Calculated properties

Calculations on LaPd4Al3 [C2/m, #12] (biaxially strained by +1% in the (0001) plane) with r2SCAN meta-GGA yield a longest La bond length in the first coordination shell of 3.162 Å and an εzz (z normal to the (0001) plane) of -0.964 %.
Calculations on LaGaAsBi [C222_1, #20] (external pressure of 1.5 GPa) with r2SCAN meta-GGA yield a longest La bond length in the first coordination shell of 3.478 Å and a relative volume variation of -2.209 %.
With r2SCAN meta-GGA, we obtain for LaYAl2O6 [Imm2] (at 3 GPa) a longest La bond length in the first coordination shell of 2.939 Å and a relative volume variation of -1.409 %.
Calculations on La2Rh2PdSn3 [Amm2, #38] (biaxially strained by -1% in the (001) plane) with r2SCAN meta-GGA yield a longest La bond length in the first coordination shell of 3.607 Å and an εzz (z normal to the (001) plane) of 1.143 %.
Calculations on LaZn4Ga2 [Cmmm] (at 20 GPa) with r2SCAN meta-GGA yield a longest La bond length in the first coordination shell of 3.267 Å and a relative volume variation of -15.46 %.
Calculations on La2NiSb [Pnma] (+2% uniaxial strain along [001]) with r2SCAN meta-GGA yield a longest La bond length in the first coordination shell of 2.990 Å and an average Poisson strain of -0.570 %.
With r2SCAN meta-GGA, we obtain for La2CoAg [P2_1/m, #11] (ε_[010] = -0.75%, uniaxial) a longest La bond length in the first coordination shell of 2.964 Å.
With r2SCAN meta-GGA, we obtain for LaZnHfAs3 [P2_1/m, #11] (ε_[001] = +2.4%, uniaxial) a longest La bond length in the first coordination shell of 3.358 Å and an average Poisson strain of -0.835 %.